An H atom (neighbours Ga at 1.62 Å (which has 3 O), Ga at 1.75 Å (4 O); nearest O at 2.53 and 2.58 Å) at an O vacancy with one H 3.6 Å away (charge 0; as H on metal; the missing O was bonded to 2 Ga and 1 Zn; the metals nearest to the vacant site are Ga at 1.6 Å, Ga at 1.8 Å, Zn at 2.1 Å, Ga at 3.2 Å and Ga at 3.3 Å) in amorphous Ga-Zn oxide (Ga:Zn = 2:1) was studied in HSE06 on r²SCAN geometries (remark: a learned potential made the glass; this form is never the stable one in HSE06), where its spin-up minus spin-down s-electron count in the atomic PAW sphere equals 0.000 electrons.